First-principles data

SCAN run on C2 V1 W1 in Pmm2, orthorhombic, (001) biaxial strain, ε = -4.5% finished: mean density of states in a window of roughly ±0.2 eV centred on EF = 0.592 states/eV per atom, ⟨vF⟩ = 3.473 10⁵ m/s
vdW-DF-cx run on Ti2HfMoSi4 in Pmm2 finished: mean density of states in a window of roughly ±0.2 eV centred on EF = 0.482 states/eV per atom